Simulation summary

Task: estimate the ωB97M-V//ωB97X-D3(BJ) result for gaseous TiCp(NH2) (name: amido(cyclopentadienyl)titanium) (remark: a ground state's spin is unsure; spin-contaminated; more diffuse functions might bind the anion more; the ion is at best metastable).
Answer: Ti 4s character of the excess-electron orbital in the relaxed anion 41 %, Ti 3d character of the excess-electron orbital in the relaxed anion 12 %, weight of the relaxed anion's excess-electron orbital outside the span of the occupied free-atom shells 43 % and r_rms of the extra electron's orbital in the relaxed anion 3.8 Å